{"compound": "La2Pt2O7", "space_group": "Fd-3m", "method": "r²SCAN", "La 5d PDOS per atom integrated over occupied states": 1.1, "lanthanum 5d band centre (filled states only, valence band top at zero) [eV]": -3.73, "La 4f PDOS per atom integrated over occupied states": 0.2, "lanthanum 4f band centre (filled states only, valence band top at zero) [eV]": -2.68, "Pt 5d PDOS per atom integrated over occupied states": 7.7, "platinum 5d band centre (filled states only, valence band top at zero) [eV]": -3.63}
{"compound": "K4NaF6", "space_group": "R-3c", "method": "r²SCAN", "NN Na–F separation [Å]": 2.26, "NN K–F separation [Å]": 2.61}
{"compound": "Zr4MoNi", "space_group": "F-43m", "method": "r²SCAN", "average QTAIM atomic volume of Zr [Å^3]": 17.8, "average QTAIM atomic volume of Mo [Å^3]": 25.7, "average QTAIM atomic volume of Ni [Å^3]": 22.4}
{"compound": "RbPbTaS4", "space_group": "P2_1/m", "method": "r2SCAN+rVV10", "electron m* at 6° relative to the a axis [m_0]": 1.3, "effective mass of electrons along the crystallographic b axis [m_0]": 1.8, "electron m* at 6° relative to the a–b plane normal [m_0]": 13}
{"compound": "Li3BiMnO6", "space_group": "C2", "method": "r2SCAN+U", "average volume per atom [A^3/atom]": 10.8}
{"compound": "Ca3Al2Ge2", "space_group": "Immm", "method": "r²SCAN", "ε2^inter(0.5 eV)": 1.5, "ε2^inter(0.75 eV)": 6.3, "ε2^inter(1 eV)": 10, "ε2^inter(1.25 eV)": 11, "ε2^inter(1.5 eV)": 8.4, "ε2^inter(2 eV)": 16}
{"compound": "BaTl3", "space_group": "Cmcm", "method": "r²SCAN", "average QTAIM atomic volume of Ba [Å^3]": 30.2, "average QTAIM atomic volume of Tl [Å^3]": 33.9}
{"compound": "TaSeS2", "space_group": "Pnma", "method": "r²SCAN", "density of electronic states at εF [per eV per atom]": 0.17}